DFT results

Within PET-MAD-S 1.6 (machine-learned potential), PtSc₆Te₂ (P6̄2m, No. 189) is found to have a lowest zone-center optical phonon frequency (negative if imaginary) of 62.34 cm^-1.

Sn₂IrRhCa (P4/nmm, No. 129) was studied in DFT-PBEsol, where its lowest zone-center optical phonon frequency (negative if imaginary) equals 34.53 cm^-1.

Within DFT-PBEsol, Al₅AgCo₄ (P4/mmm, No. 123) is found to have a lowest zone-center optical phonon frequency (negative if imaginary) of 66.23 cm^-1.

Within PET-OMAD-S (machine-learned potential), AgMgBa (I4/mmm, No. 139) is found to have a lowest zone-center optical phonon frequency (negative if imaginary) of 54.77 cm^-1.